Within transition-state theory on r2SCAN+rVV10, the reaction B(CH3)3(g) → B(CH3)2* + CH3* (dissociative adsorption) at two neighbouring rebonded atoms at a step's foot (bare Si and bare Si) on otherwise H-covered Si(001)-2×1 with rebonded SB steps (4.73 nm² cell) (remark: this method missed its lab check on barriers) is found to have a log10 of the gas-surface reaction rate in s⁻¹ per free site at a reactant gas pressure of 1 Torr and 400 °C of 2.6, a log10 of the gas-surface reaction rate in s⁻¹ per free site at a reactant gas pressure of 1 Torr and 600 °C of 2.1, a log10 of the gas-surface reaction rate in s⁻¹ per free site at a reactant gas pressure of 1 Torr and 800 °C of 1.8, a log10 of the gas-surface reaction rate in s⁻¹ per free site at a reactant gas pressure of 1 Torr and 1000 °C of 1.6, a log₁₀ of the first-order rate constant for reaction from the adsorbed state, in s⁻¹, at 400 °C of 11.0 and a log₁₀ of the first-order rate constant for reaction from the adsorbed state, in s⁻¹, at 600 °C of 11.4.

Within transition-state theory on RPBE//r2SCAN+rVV10, the etch step (*CH2)2(*O)SiF + H(g) → (*CH2)(*O)SiF• + *CH3 (H• breaking the Si-C back bond, from the C side; CH2 in place of two of the site's O neighbours) on hydroxylated (101) surface of α-cristobalite SiO₂ with 4.9 single silanol groups nm⁻² (A = 1.63 nm² per surface cell) (remark: r2SCAN+rVV10 missed its lab check on barriers; semilocal DFT tends to lower or remove radicals' barriers) is found to have a log10 of the rate of passing over the activation barrier in s⁻¹ per available site, gas reactant at 1 Torr, 25 °C of -16.7, a log10 of the rate of passing over the activation barrier in s⁻¹ per available site, gas reactant at 1 Torr, 250 °C of -7.3 and a log10 of the rate of passing over the activation barrier in s⁻¹ per available site, gas reactant at 1 Torr, 600 °C of -2.4.

The etch step (*Ge)(*GeH)(*Si)Si(OH) + HCl(g) → (*Ge)(*GeH)SiCl(OH) + *SiH (HCl breaking the Si-Si back bond) on Si0.5Ge0.5(100), with OH on each dimer's Si and H on its Ge, on alternate sides of the row (at the Si that starts bonded to O at 1.66, Si at 2.36, Ge at 2.40 and Ge at 2.47 Å, whose 2.36 Å bond breaks, 1.22 nm² cell) was studied in transition-state theory on HSE06-D3(BJ)//r2SCAN+rVV10 (remark: r2SCAN+rVV10 missed its lab check on barriers; a lower path may exist; one random arrangement of the alloy), where its log₁₀[r(1 Torr, 25 °C)/s⁻¹] for reaction from the gas phase (r per free site) equals -14.3, its log₁₀[r(1 Torr, 250 °C)/s⁻¹] for reaction from the gas phase (r per free site) equals -7.2, its log₁₀[r(1 Torr, 600 °C)/s⁻¹] for reaction from the gas phase (r per free site) equals -3.3, its base-10 logarithm of the first-order rate constant in s⁻¹ for reaction of the adsorbed reactant at 25 °C equals -12.0, its base-10 logarithm of the first-order rate constant in s⁻¹ for reaction of the adsorbed reactant at 250 °C equals -1.5 and its base-10 logarithm of the first-order rate constant in s⁻¹ for reaction of the adsorbed reactant at 600 °C equals 4.1.